Free carriers (electrons) in X1-Y2SiO5 was studied in HSE06 + SOC, where its S (900 K, doping 1e+18 cm⁻³) equals -696 uV/K, its S (900 K, doping 1e+19 cm⁻³) equals -498 uV/K, its S (900 K, doping 1e+20 cm⁻³) equals -306 uV/K and its S (900 K, doping 1e+21 cm⁻³) equals -147 uV/K.
Within r²SCAN + SOC, holes in Sc2Te3 (No. 163) (remark: The undoped crystal's own electrons and holes change the coefficient by 10 μV/K or more up to 10¹⁸ per cm³ at 300 K, up to 10¹⁹ at 600 K and up to 10²⁰ at 900 K, and the second set's often at heavier doping and lower temperature too. Those values hang on the gap, and on giving electrons and holes the same relaxation time. r2SCAN usually makes a gap too narrow. HSE06 gives these bands a gap of 0.54 eV) is found to have a S (900 K, doping 1e+18 cm⁻³) of 116 uV/K, a S (900 K, doping 1e+19 cm⁻³) of 126 uV/K and a S (900 K, doping 1e+20 cm⁻³) of 130 uV/K.
Holes in CsB3O5 (No. 19) was studied in r²SCAN + SOC (remark: The holes are so heavy that they may hop rather than move in bands, which the calculation assumes), where its S (900 K, doping 1e+18 cm⁻³) equals 844 uV/K, its S (900 K, doping 1e+19 cm⁻³) equals 646 uV/K, its S (900 K, doping 1e+20 cm⁻³) equals 447 uV/K and its S (900 K, doping 1e+21 cm⁻³) equals 249 uV/K.
Within r²SCAN + SOC, holes in CuAuGa2S4 (I-4) (remark: The undoped crystal's own electrons and holes change the coefficient by 10 μV/K or more up to 10¹⁹ per cm³ at 900 K, and the second set's often at heavier doping and lower temperature too. Those values hang on the gap, and on giving electrons and holes the same relaxation time. r2SCAN usually makes a gap too narrow. HSE06 gives these bands a gap of 1.59 eV) is found to have a S (900 K, doping 1e+18 cm⁻³) of 49 uV/K, a S (900 K, doping 1e+19 cm⁻³) of 540 uV/K, a S (900 K, doping 1e+20 cm⁻³) of 364 uV/K and a S (900 K, doping 1e+21 cm⁻³) of 186 uV/K.
Within HSE06 + SOC, holes in SnK2As2S6 (No. 147) is found to have a S (900 K, doping 1e+18 cm⁻³) of 793 uV/K, a S (900 K, doping 1e+19 cm⁻³) of 595 uV/K, a S (900 K, doping 1e+20 cm⁻³) of 396 uV/K and a S (900 K, doping 1e+21 cm⁻³) of 197 uV/K.
Within r²SCAN + SOC, holes in GaCaN (No. 129) (remark: The undoped crystal's own electrons and holes change the coefficient by 10 μV/K or more up to 10²¹ per cm³ at 300 K, up to 10²¹ at 600 K and up to 10²¹ at 900 K, and the second set's often at heavier doping and lower temperature too. Those values, of which some even have their sign reversed, hang on the overlap, and on giving electrons and holes the same relaxation time. r2SCAN can close a real gap. HSE06 gives these bands no gap) is found to have a S (900 K, doping 1e+18 cm⁻³) of -17 uV/K, a S (900 K, doping 1e+19 cm⁻³) of -17 uV/K, a S (900 K, doping 1e+20 cm⁻³) of -17 uV/K and a S (900 K, doping 1e+21 cm⁻³) of -18 uV/K.
Holes in wurtzite-stannite HgCu2GeS4 (No. 31) was studied in r²SCAN + SOC (remark: The undoped crystal's own electrons and holes change the coefficient by 10 μV/K or more up to 10¹⁹ per cm³ at 600 K and up to 10²⁰ at 900 K, and the second set's often at heavier doping and lower temperature too. Those values, of which some even have their sign reversed, hang on the gap, and on giving electrons and holes the same relaxation time. r2SCAN usually makes a gap too narrow. HSE06 gives these bands a gap of 1.18 eV), where its S (900 K, doping 1e+18 cm⁻³) equals -157 uV/K, its S (900 K, doping 1e+19 cm⁻³) equals 24 uV/K, its S (900 K, doping 1e+20 cm⁻³) equals 327 uV/K and its S (900 K, doping 1e+21 cm⁻³) equals 164 uV/K.
Electrons in Y(SeO3)F (P21/c) was studied in HSE06 + SOC, where its S (900 K, doping 1e+18 cm⁻³) equals -762 uV/K, its S (900 K, doping 1e+19 cm⁻³) equals -564 uV/K, its S (900 K, doping 1e+20 cm⁻³) equals -366 uV/K and its S (900 K, doping 1e+21 cm⁻³) equals -176 uV/K.
Free carriers (electrons) in CrMgO4 (No. 63) was studied in r²SCAN + SOC, where its S (900 K, doping 1e+18 cm⁻³) equals -825 uV/K, its S (900 K, doping 1e+19 cm⁻³) equals -626 uV/K, its S (900 K, doping 1e+20 cm⁻³) equals -429 uV/K and its S (900 K, doping 1e+21 cm⁻³) equals -236 uV/K.
Holes in CuErBaS3 (No. 63) was studied in r²SCAN + SOC, where its S (900 K, doping 1e+18 cm⁻³) equals 714 uV/K, its S (900 K, doping 1e+19 cm⁻³) equals 519 uV/K, its S (900 K, doping 1e+20 cm⁻³) equals 325 uV/K and its S (900 K, doping 1e+21 cm⁻³) equals 153 uV/K.
Within HSE06 + SOC, free carriers (electrons) in Pt3Sc2Si2 (No. 55) is found to have a S (900 K, doping 1e+18 cm⁻³) of 21 uV/K, a S (900 K, doping 1e+19 cm⁻³) of 21 uV/K, a S (900 K, doping 1e+20 cm⁻³) of 19 uV/K and a S (900 K, doping 1e+21 cm⁻³) of -9 uV/K.
Holes in stannite-type SnMgCu2S4 was studied in r²SCAN + SOC (remark: The undoped crystal's own electrons and holes change the coefficient by 10 μV/K or more up to 10¹⁸ per cm³ at 600 K and up to 10¹⁹ at 900 K, and the second set's often at heavier doping and lower temperature too. Those values, of which some even have their sign reversed, hang on the gap, and on giving electrons and holes the same relaxation time. r2SCAN usually makes a gap too narrow. HSE06 gives these bands a gap of 1.47 eV), where its S (900 K, doping 1e+18 cm⁻³) equals -125 uV/K, its S (900 K, doping 1e+19 cm⁻³) equals 437 uV/K, its S (900 K, doping 1e+20 cm⁻³) equals 380 uV/K and its S (900 K, doping 1e+21 cm⁻³) equals 198 uV/K.